DFT results

Crystal  Case  Functional  Remark  F 1s BE (vs. E_vac of the adsorbate-free surface, one-point calibration to experiment) [eV]
bare AlN (10-10) substrate  F atom (bonded to C; one of 4 alike) of intact adsorbed hexafluoroacetylacetone (enol), adsorbate coverage of 1.08 per nm²  PBEsol ΔSCF on r2SCAN+rVV10 geometries  its lab check passed, but had no case like this; at best metastable, as a reacted form is lower  693.98
hydroxylated m-HfO2(-111) termination (per nm²: 2.3 terminal OH, 2.3 μ-OH, 2.3 H2O)  F atom (bonded to Mo, and to Hf of the surface; accepting an H bond from O; F-Mo 2.12 Å, F-surface Hf 2.16 Å; one of 2 alike) of intact adsorbed MoF6, adsorbate coverage of 0.76 per nm²  HSE06 ΔSCF on r2SCAN+rVV10 geometries  its lab check passed, but had no case like this; a bond of the surface opens  689.58